Simulation summary

| Crystal | Symmetry | System | Method | Remark | Result |
|---|---|---|---|---|---|
| Si2Cl6* dissociation to SiCl2SiCl3* + Cl* on the (111) face of Si-terminated CoSi2 carrying 3.6 CO per nm² | - | 1.12 nm² cell | RPBE//rev-vdW-DF2 | - | ETS − E(gas-phase reactant) 2.07 eV; coverage-induced shift of the transition-state energy from its clean-surface value, both relative to the gas phase 0.37 eV |
| bare, unpassivated (101) surface of the anatase polymorph of TiO2 | - | N atom (bonded to 2 C and Si, and to Ti of the surface; one of 2 alike) of intact adsorbed SiMe2(NMe2)2, coverage 0.86 per nm² | r²SCAN ΔSCF on r²SCAN+rVV10 geometries | its lab check passed, but had no case like this | N 1s BE (vs. E_vac of the adsorbate-free surface, one-point calibration to experiment) 404.62 eV |
| encounter complex in the gas-phase protolytic reaction of W(NH2)2Br3 with NH3 yielding W(NH2)3Br2 and HBr | - | doublet | PBE0-D3(BJ)//ωB97X-D3(BJ) | not checked against measurements; strong spin-orbit coupling is left out | ΔH_298 with respect to the isolated reactants -98.5 kJ mol⁻¹ |
| ZrC | Fm-3m | in shear on (110) along [1-10], other stresses relaxed | r²SCAN | - | length of the most stretched Zr–C bond at 0% shear strain 2.356 Å; length of the most stretched Zr–C bond at 1.4% shear strain 2.373 Å; length of the most stretched Zr–C bond at 3.5% shear strain 2.400 Å; length of the most stretched Zr–C bond at 7% shear strain 2.449 Å; length of the most stretched Zr–C bond at 10.5% shear strain 2.503 Å |
| h-BN | P6_3/mmc | N vacancy paired with a B antisite on the N site, at the measured lattice, charge +1 | r²SCAN | leaves out electrons in basins with no nucleus | atoms-in-molecules (AIM) charge of one boron atom 2.5 Å from the defect's center 1.49 e; atoms-in-molecules (AIM) charge of one boron atom 2.7 Å from the defect's center 1.44 e; atoms-in-molecules (AIM) charge of one boron atom 3.2 Å from the defect's center 2.22 e; atoms-in-molecules (AIM) charge of one nitrogen atom 3.2 Å from the defect's center -2.22 e; atoms-in-molecules (AIM) charge of one nitrogen atom 3.3 Å from the defect's center -2.22 e; mean Bader charge per atom for 2 N atoms lying 3.4 Å from the defect center -2.21 e |
| amorphous Ga-Zn-O with Ga:Zn = 1:5 | - | Ga atom (bonded to 4 O; 3.20 Å from the defect) at an O vacancy (charge +2; the missing O was bonded to 1 Ga and 3 Zn; nearest metals Zn at 2.2 Å, Zn at 2.4 Å, Zn at 2.8 Å, Ga at 2.9 Å and Ga at 3.1 Å) | HSE06 on r²SCAN geometries | such values missed their lab check; a learned potential made the glass; includes a lasting rearrangement of the glass | C_Q(⁷¹Ga) 18.4 MHz |
| amorphous Ga-Zn-O with Ga:Zn = 5:1 | - | O atom (of a hydroxyl; neighbours Ga at 1.93 Å (which has 4 O), Zn at 2.18 Å (3 O), Ga at 2.23 Å (5 O); H at 1.008 Å; 1.01 Å from the defect) at interstitial H (charge -1; as a hydroxyl; nearest metals Ga at 2.4 Å, Ga at 2.6 Å, Zn at 2.6 Å, Ga at 2.7 Å and Zn at 2.9 Å) | r²SCAN ΔSCF | a learned potential made the glass; metals trap two of the electrons; includes a lasting rearrangement of the glass; without the cell's charged background, about 0.2 eV higher per unit of positive charge | ΔEB(O 1s) with respect to the pristine-film O average 1.44 eV |
| amorphous In-Ga-Zn oxide (In:Ga:Zn = 2:3:1) | - | O atom (bonded to 2 Ga and 1 Zn; 3.51 Å from the defect) at an O vacancy (charge +2; the missing O was bonded to 2 Ga and 1 Zn; nearest metals Ga at 2.0 Å, Zn at 2.1 Å, Zn at 2.7 Å, Ga at 3.2 Å and Ga at 3.2 Å) | r²SCAN | such values missed their lab check; a learned potential made the glass; includes a lasting rearrangement of the glass | ¹⁷O NMR quadrupolar coupling parameter C_Q 5.05 MHz; EFG asymmetry parameter η 0.63 |
| HCN_ad → CH_ad + N_ad on the (010) facet of ScSi terminated by both Sc and Si (axis lengths c < a < b) | - | - | harmonic transition-state theory on RPBE//rev-vdW-DF2 | a lower minimum than the products' lies just after the saddle | log10 of the site-normalized backward rate constant in s⁻¹ at unit coverages, 300 °C 3.1 |
| amorphous In-Ga-Zn oxide (In:Ga:Zn = 1:4:1) | - | In atom (bonded to 5 O; to 4 O without the defect; 2.67 Å from the defect) at interstitial H (charge -1; as a hydroxyl; nearest metals Ga at 2.5 Å, In at 2.7 Å, In at 2.8 Å, In at 3.2 Å and Ga at 3.2 Å) | r²SCAN | not checked against measurements; a learned potential made the glass; metals trap two of the electrons, and in HSE06 such forms are almost never as stable as charge +1; without the cell's charged background, about 0.2 eV higher per unit of positive charge; with the core hole its sign may differ | In 1s XPS binding energy shift (initial-state approximation) referenced to the mean of all In sites in the defect-free film 0.46 eV; initial-state ΔBE(In 1s) vs. the same atom without the defect -0.21 eV |
| gas-phase dissociation SnF(hmds)⁺ → Sn(hmds) + F⁺ | - | hmds: bis(trimethylsilyl)amido | ωB97M-V//ωB97X-D3(BJ) | not checked against measurements | dissociation energy (T = 0 K) 14.64 eV |
| reaction SiH3CH3* → CH3* + SiH3* on Si-terminated TaSi2(10-12) precovered with 3.9 N(CH3)2 per nm² | - | 1.53 nm² cell | r²SCAN+rVV10//rev-vdW-DF2 | the same calculation in rev-vdW-DF2 missed its lab check on clean surfaces' barriers; the layer rearranges into a higher form than its reference, and a lower one may exist; only an estimate, as no saddle converged; the clean surface's value is doubtful | coverage-induced shift of the transition-state energy from its clean-surface value, both relative to the gas phase 1.67 eV |
| substitutional C on an O site with added H near the amorphous Al2O3/amorphous In3GaZn2O8 interface | - | 5.3 Å into the amorphous In3GaZn2O8 from interface 1 | HSE | one site in one model; includes a wider rearrangement of the stack; an unsure charge correction; the passivant doesn't stay bonded at the defect; its depth differs with its charge; not checked against measurements | energy change on passivation, atoms exchanged with H2 molecules, Fermi level at midgap of amorphous In3GaZn2O8 (negative if exothermic) -1.86 eV |
| an O vacancy near the interface of SiO2 on relaxed Si0.25Ge0.75(001) | - | 2.9 Å into the amorphous SiO2 from interface 2, at a site bonded to 2 Si | HSE | one site in one model; one charge is only metastable; this method missed its lab check; includes rebonding | mass-weighted displacement ΔQ between charge states +2 and 0 16.0 amu^½ Å |
| monoclinic ZrO2 | - | N interstitial, net spin 1 μB at charge 0 and 0 μB at charge -1, in a metastable form at charge 0 | r²SCAN | one charge is never the lowest (negative U); the host also self-traps holes; such energies were too low in their lab check | vertical emission energy for radiative hole capture at charge state -1 0.46 eV; optical ionization energy (vertical) for hole detrapping from charge 0 3.17 eV |
| (101) surface of α-cristobalite SiO2 with 4.9 Q³ silanols/nm² | - | band of the Si-O stretch of O bonded to Hf and Si (mixed with the Hf-O stretch of O bonded to Hf and Si; one mode per cell) at the reacting site before the step O-HfCl3* + HCOOH → O-HfCl2(O2CH)* + HCl (earlier: HfCl4 binds at O-H and loses Cl as HCl), 1.6 nm² cell | r²SCAN+rVV10 | - | average interatomic distance in the bonds that stretch 1.620 Å; Cartesian interatomic force constant along the bond 23.5 eV/Å²; portion of the band attributable to the stated motion 53 % |
| zinc-blende GaAs | F-43m | Li interstitial paired with Zn replacing Ga, charge 0, C2v symmetry | RPBE at r²SCAN's lattice | - | mean bond length d_Li–As from the defect Li to its 4 nearest As atoms (64-atom host supercell, 1×1×1 k-mesh) 2.501 Å |
| pre-reaction complex of the gas-phase oxygen-atom transfer CoCl2 + N2O → CoOCl2 + N2 | - | quartet | r²SCAN-D4//ωB97X-D3(BJ) | not checked against measurements | ΔH_298 with respect to the isolated reactants -19.0 kJ mol⁻¹ |
| In-for-Si substitution near the Si4O5N2/Si(001) interface | - | 3.4 Å into the Si from interface 1 | HISS | one site in one model; the same calculation in HSE06 missed its lab check | energy of the 0/-1 charge transition level above the valence-band maximum of silicon 0.23 eV |
| wurtzite AlN with Be on 4.17% of the cation sites and Ti on 4.17% of the cation sites | - | stress-free, one quasi-random Al44Be2Ti2N48 cell, single domain | HSE | not checked against measurements | e33 1.57 C m⁻²; e31 -0.54 C m⁻²; e15 -0.26 C m⁻²; effective piezoelectric stress coefficient e31,f of a clamped film -1.03 C m⁻² |
| SiO2 on GaN(1-100) | - | Si atom (bonded to 3 O at 1.65 to 1.67 Å and 1 Si at 2.44 Å; 1.3 Å from the defect's centre; 5.7 Å into the amorphous SiO2 from the interface) at an O vacancy (charge 0; 5.5 Å into the amorphous SiO2 from the interface) in a stack | HSE | one small model of the interface | IAO atomic charge of silicon in the electronic ground state 1.41 e |
| aqueous cleavage of the Ge-Si bond of Ge(OH)2-Si on an edge of a ten-atom cage cut from silicon and capped with H, as on a (100) face, with Si elsewhere (a cluster model of SiGe) by F⁻ | - | 3 further explicit waters, etchant at 1 mol/L, associative path | ωB97M-V/SMD//B3LYP-D4 | this method missed its lab check; no saddle was found, so a constrained structure stands in for it | second-step (Ge–Si bond scission) transition-state electronic energy relative to the reactants at infinite separation 30.8 kJ mol⁻¹ |
| Si(100)-(2×1):H with H–Si–Si–H dimers | - | C atom (in C9H17N2Zr; bonded to H, 2 C and Zr; one of 5 alike) of the adsorbed product of the step Si-H* + ZrCp(NMe2)3 → Si-Zr(C5H5)(NMe2)2* + HNMe2, coverage 0.85 per nm² | r²SCAN ΔSCF on r²SCAN+rVV10 geometries | not checked against measurements; the product may have lower forms | C 1s ΔBE relative to C bonded to H, 2 C and Zr in gaseous CpZr(NMe2)3 -0.13 eV; initial-state part of the C 1s shift (relative to C bonded to H, 2 C and Zr in gaseous ZrCp(NMe2)3) 1.03 eV; final-state (screening) part of the C 1s shift (relative to C bonded to H, 2 C and Zr in gaseous ZrCp(NMe2)3) -1.16 eV |
| w-AlN | - | Zr replacing Al paired with Hf replacing Al, charge +1, spin 1/2, about C1 symmetry, nucleus: Hf with 4 N at 2.03 to 2.08 Å, part of the defect, 3.05 Å from the atom with the most spin | HSE | hardly checked against measurements for such a metal; the isotropic part lacks core polarization | principal component of A(¹⁷⁷Hf) with the smallest absolute value 7.47 MHz; ¹⁷⁷Hf HFC principal value Aii (second largest in magnitude) 16.3 MHz; ¹⁷⁷Hf principal hyperfine coupling constant (largest in magnitude) 82.0 MHz |
| reactant-side complex (gas-phase silylation, CoCl2 + SiHCl3 → Co(SiCl3)Cl + HCl) | - | quartet | ωB97X-D3(BJ) | - | H-Cl internuclear distance for the bond formed in going from reactants to products 3.10 Å; Mayer bond order of the H–Cl bond formed in the reaction 0.00 |
| Mo2C | Pbcn | ζ-Fe2N-type structure, axes a < c < b, in tension along [100], other stresses relaxed | RPBE | the same calculation in r2SCAN missed its lab check | ideal tensile strength (ITS, first local maximum in true stress) 22.3 GPa |
| dissociation step *Ti(CH3)2 → *Ti(CH3) + *CH3 on the (0001) facet of Ti5Si3 terminated by both Si and Ti | - | - | rev-vdW-DF2 | the program warned about an electronic state | Ti-C separation at the saddle point for the dissociating bond 2.73 Å; magnitude of the imaginary vibrational wavenumber at the saddle point, slab kept rigid 59 cm-1; net charge on the adsorbate at the saddle point (Bader partitioning) -0.08 e; zero-point energy correction to the forward activation energy -0.02 eV |
| the gas-phase ligand exchange ReCl5 + BH3 → ReHCl4 + BH2Cl | - | - | ωB97M-V//ωB97X-D3(BJ) (ωB97X-V for some structures) | - | Eckart tunnelling correction κ for the highest-energy TS at 100 °C 1; Eckart tunnelling correction κ for the highest-energy TS at 200 °C 1; Eckart tunnelling correction κ for the highest-energy TS at 300 °C 1; Eckart tunnelling correction κ for the highest-energy TS at 400 °C 1 |
| FeSi-type RuSi | P2_13 | Ag interstitial | r²SCAN | - | Bader charge on Ag for defect charge state q = -1 -1.19 e |
| 2×1-reconstructed clean Ge(001) | - | reaction AsH3(g) → AsH2* + H* (dissociative adsorption; AsH2 goes to the Ge atom and H to the P atom) at the two atoms of one dimer (bare Ge and bare P), 2.56 nm² cell | transition-state theory on rev-vdW-DF2//r²SCAN+rVV10 | r2SCAN+rVV10 missed its lab check on barriers; the adsorbed state is at another site | log10 k (s⁻¹) for barrier crossing from the adsorbed state, 300 °C 6.4; log10 k (s⁻¹) for barrier crossing from the adsorbed state, 400 °C 7.3; log10 k (s⁻¹) for barrier crossing from the adsorbed state, 500 °C 8.0 |
| HfO2 (amorphous, surface OH: 6.7 nm⁻²) | - | band of the O-H stretch of hydrogen-bonded OH bonded to two Hf (one mode per cell) at the reacting site before the step O-H* + HfCl4 → O-HfCl3* + HCl, 1.2 nm² cell | r²SCAN+rVV10 | one small patch, and a learned potential made the glass | average interatomic distance in the bonds that stretch 0.978 Å; Cartesian interatomic force constant along the bond 43.0 eV/Å²; dHB(H···O) 2.18 Å |
| amorphous In-Ga-O with In:Ga = 2:1 | - | H atom (neighbours In at 1.72 Å (which has 4 O); nearest O at 2.44 and 2.89 Å) at an O vacancy holding two H (charge 0; as two H on metals; the missing O was bonded to 2 In and 1 Ga; nearest metals Ga at 1.9 Å, In at 2.0 Å, In at 2.1 Å, In at 3.4 Å and In at 3.8 Å) | LAK on r²SCAN geometries | such values missed their lab check, which had only other elements; a learned potential made the glass; the structure isn't a minimum in HSE06; includes a lasting rearrangement of the glass | NQCC C_Q for ²H 0.060 MHz; EFG asymmetry parameter η 0.11 |